Simulation summary

Compound & Symmetry & Case & Functional & Result \\
\hline
hexagonal CdTe & - & +3% [112̄0]/[11̄00] shear strain & DFT (LDA) & lowest ω_opt(Γ) (< 0 if imaginary) 24.18 cm-1 \\
La₂Au₄ZnGaIn₂ & C222, No. 21 & - & MACE-MPA-0 (machine-learned potential) & lowest ω_opt(Γ) (< 0 if imaginary) 31.42 cm-1 \\
In₄N₃P & P3m1, No. 156 & - & MACE-MPA-0 (machine-learned potential) & lowest ω_opt(Γ) (< 0 if imaginary) 45.80 cm-1 \\
Ba₂MnZn₂Sb₂O₂ & I4/mmm, No. 139 & - & PET-OMat-S (machine-learned potential) & lowest ω_opt(Γ) (< 0 if imaginary) 43.10 cm-1 \\
ZnV₂Ga₄ intermetallic & I4/mmm, No. 139 & - & PET-OMAD-S (machine-learned potential) & lowest ω_opt(Γ) (< 0 if imaginary) -52.72 cm-1 \\
strontium gold arsenide Sr₂AuAs & R3m, No. 160 & - & DFT-PBEsol & lowest ω_opt(Γ) (< 0 if imaginary) 56.39 cm-1; average lattice thermal conductivity at room temperature 0.691 W/m-K; κ_lat ⊥ c at room temperature 0.717 W/m-K; c-axis κ_lat at room temperature 0.639 W/m-K; lattice thermal conductivity (κxx + κyy + κzz)/3 at room temperature with one isotope per element 0.691 W/m-K \\
Sc₃AgAl₂ intermetallic & P4/mmm, No. 123 & - & DFT (r2SCAN) & lowest ω_opt(Γ) (< 0 if imaginary) 93.25 cm-1 \\
FeB-type TiSi & Pnma & -0.8% biaxial strain in the (100) plane & PET-MAD-S 1.6 (machine-learned potential) & lowest ω_opt(Γ) (< 0 if imaginary) 165.5 cm-1 \\